| formula | system | method | remark | area-specific resistance [fΩ m²] | ⟨R⟩, average electron reflection probability [%] | Landauer conductance per unit cross-sectional area [×10¹⁵ S/m²] |
|---|---|---|---|---|---|---|
| 3-atomic-layer Ta-terminated rock-salt TaN(111) interlayer between two C11b-type MoSi₂(110) slabs | written from the bottom layer up, lattice-matched with 3:7:3 surface cells, strains up to 3.3%, close-packed rows misoriented by 19° at the lower interface and 19° at the upper | LAK + Landauer transport | the same calculation in r2SCAN missed its lab check on sharp joins of pure metals; an idealized interface; sensitive to the cell, as the crystal has few channels | 19.1 | 67.2 | 0.03514 |